Simulation summary

Compound & Space group & Case & Theory & Result \\
\hline
InHf2SbO8 & C2/m & - & r²SCAN & formation energy -2.7 eV atom⁻¹ \\
4H-SiC, doped with 10^18.3 cm⁻³ Ga, grown at 2200 °C with anion share 1 & - & - & our DFT code (r²SCAN) & log10 of the hole concentration in cm⁻³ 17.50 \\
H in Pd containing 100 ppm of vacancies at 160 °C & - & - & PBE with harmonic transition-state theory and trapping & log10 of the apparent diffusion coefficient in m²/s -9.716 \\
Nb-doped (10^20.6 cm⁻³) WS₂ alloyed with 5% MoS₂ and grown at 900 °C with an anion share of 0.7 & - & - & VASP (PBEsol with hybrid band edges) & log10 of the hole concentration in cm⁻³ 20.60; dopant supersaturation 0.219 eV \\
orthorhombic ThTc₂B₂ & Fddd & - & r²SCAN & V/N 15 Å3/atom \\
rhombohedral Pt₃B₁₂S₈ & R3̄m & (011̄2) face & r²SCAN & γ_surf 0.9 J/m² \\
tetragonal LaRe₄Al₈ & I4/mmm & - & r²SCAN & formation energy -0.4 eV atom⁻¹ \\
2 µm thick silicon with 1.2 × 10¹⁵ cm⁻³ background doping and Te–Ge centers & - & - & VASP (PBE, full mesh) & log10 of the dark current per unit area -17.1 A/cm² \\
4H-SiC sample with 10^20.5 aluminum impurity atoms per cubic centimeter, grown at an anion share of 0.8 and a temperature of 1900 °C & - & - & VASP (PBEsol) & log10 of the hole concentration in cm⁻³ 20.50; acceptor ionisation energy 0.160 eV; log₁₀(solubility/cm⁻³) 20.40; dopant supersaturation 0.0857 eV \\
monoclinic Cu₂GeI₄ & C2/m & - & DD-r²SCANH with spin-orbit coupling & DD-r2SCANH minimum direct gap minus fundamental gap 0.00 eV \\
Th2Al & I4/mcm & (101) surface & PBE & γ_surf 1.2 J/m² \\
tetragonal ordered CuI₀.₅Cl₀.₅ & I4̄2d & - & r²SCAN+rVV10 & crystal density 5.32 g/cm^3; E_compound − E_competing phases 57 meV atom⁻¹; cohesive energy Ec 3.11 eV atom⁻¹ \\
Ag₃Pd on Pd(111) at 150 °C & - & - & our DFT code (PBE) & normalized first moment of the d-projected DOS -3.64 eV; minimum energy change for swapping with a second-layer atom 0.13 eV; adsorption energy (ΔE_ads) for CO -1.49 eV; M-CO stretch of top-site CO 446 cm-1; fractional surface coverage (θ) of CO 0.25 ML \\
SmOsSi3 & I4mm & - & r²SCAN & V/N 18 Å3/atom \\
PbGe13O28 & Cmmm & - & r²SCAN+rVV10 & magnetic moment 0.0 Bohr magnetons per atom \\
Si(111) terminated with 2/3 H and 1/3 I under −1.9% strain & - & - & HSE06 & surface ionization potential 5.21 eV; electron affinity 4.29 eV \\